- clean (111) surface of platinum, one impact of a neutral 6.8 eV Xe atom, incident at 30° from the normal, on a line that passes 1.91 Å from Pt at the top and 0.58 Å from Pt at the top, slab at 0 K: r2SCAN molecular dynamics (remark: one trajectory, not a mean) peak depth of the impinging Xe relative to the slab's highest atom (negative on the vacuum side) -1.66 angstrom, closest-approach distance r<sub>min</sub> of the projectile to any platinum atom 2.17 angstrom, largest kinetic energy acquired by a recoiling Pt atom of the target 1.86 eV